Task: estimate the WC result for the rubidium strontium tin sulfide Rb2SrSn2S4 (C2/m, No. 12) (-1% biaxial strain in the (001) plane).
Answer: electron effective mass 0.39 m_e